Computed values

With DFT-PBEsol, we obtain for Ag3NbS2TeSe (Cm) (-2% biaxial strain in the (001) plane) (remark: without LO-TO splitting) a highest Γ-point phonon frequency of 386 cm^-1.